First-principles data

revTPSS predicts that tetragonal B2NAs [P-4m2] (P = 3 GPa) has a volume of 9.4 Å³ per atom.